Computed values

Compound & Space group & Case & Method & Remark & Result \\
\hline
trigonal AlGaP$_2$ & P3m1, no. 156 & -2% uniaxial strain along [11-20] & PBEsol & - & lowest zone-center optical phonon frequency (negative if imaginary) 85.20 cm^-1; mean electronic dielectric constant ε$_∞$ 9.431; long-wavelength refractive index n$_∞$ averaged over polarisation directions 3.071 \\
PbZrO3 & P4mm & +2% biaxial strain in the (001) plane, other dimensions held & PBEsol & - & lowest zone-center optical phonon frequency (negative if imaginary) -65.43 cm^-1 \\
MAB phase AlMo$_2$B$_2$ & - & - & PET-OMat-S (machine-learned potential) & - & lowest zone-center optical phonon frequency (negative if imaginary) 192.6 cm^-1 \\
orthorhombic MgBaOS & Cmcm, no. 63 & - & MACE-MPA-0 (machine-learned potential) & - & lowest zone-center optical phonon frequency (negative if imaginary) -35.33 cm^-1 \\
monoclinic Sn$_2$SeH$_2$ & C2/m, no. 12 & - & rev-vdW-DF2 & - & lowest zone-center optical phonon frequency (negative if imaginary) 30.44 cm^-1 \\
orthorhombic Sn$_8$SiC & Imm2, no. 44 & - & LDA & - & lowest zone-center optical phonon frequency (negative if imaginary) 34.66 cm^-1 \\
GeS (germanium monosulfide) & - & isolated sheet, +1.5% uniaxial strain along a shortest lattice vector, other dimensions held & SevenNet-0 (machine-learned potential) & - & lowest zone-center optical phonon frequency (negative if imaginary) 59.09 cm^-1 \\
tetragonal Al$_7$Sn & P4/mmm, no. 123 & - & PBEsol & - & lowest zone-center optical phonon frequency (negative if imaginary) 82.83 cm^-1 \\
InS (indium monosulfide) & - & isolated sheet & PBE & - & lowest zone-center optical phonon frequency (negative if imaginary) 36.03 cm^-1 \\
GeC (germanium carbide) & - & isolated sheet & PET-MAD-S 1.6 (machine-learned potential) & - & lowest zone-center optical phonon frequency (negative if imaginary) 267.5 cm^-1 \\
orthorhombic Al$_3$PAs$_2$ & Imm2, no. 44 & - & r2SCAN & - & lowest zone-center optical phonon frequency (negative if imaginary) 103.7 cm^-1; mean electronic dielectric constant ε$_∞$ 7.911; long-wavelength refractive index n$_∞$ averaged over polarisation directions 2.813 \\
orthorhombic VTi$_2$C$_3$ & Immm, no. 71 & - & PET-OMAD-S (machine-learned potential) & - & lowest zone-center optical phonon frequency (negative if imaginary) 224.6 cm^-1 \\
orthorhombic AlCuPtAs & Pmn2$_1$, no. 31 & - & MACE-MPA-0 (machine-learned potential) & doubtful: it relaxed to a cell whose proportions differ from the given one's by over 8% & lowest zone-center optical phonon frequency (negative if imaginary) 58.64 cm^-1 \\
hexagonal ZrTaSe$_2$ & P-6m2, no. 187 & - & SevenNet-0 (machine-learned potential) & - & lowest zone-center optical phonon frequency (negative if imaginary) 38.75 cm^-1 \\
4H-germanium & - & -1.2% biaxial strain in the (0001) plane & PET-OMat-S (machine-learned potential) & - & lowest zone-center optical phonon frequency (negative if imaginary) 47.63 cm^-1 \\
cubic Ni$_3$Cu & Pm-3m, no. 221 & at 2 GPa & MACE-MPA-0 (machine-learned potential) & - & lowest zone-center optical phonon frequency (negative if imaginary) 180.8 cm^-1 \\